Calculated properties

Within r2SCAN+rVV10, wurtzite-type GaN with beryllium substituted on 12.5% and germanium on 12.5% of the cation sites (stress-free, one quasi-random Ga36Be6Ge6N48 cell) (remark: not checked against measurements) is found to have a static dielectric tensor component ε11 = ε22 at constant strain (3 ∥ c) of 9.88 and a clamped static relative permittivity along the c axis of 11.05.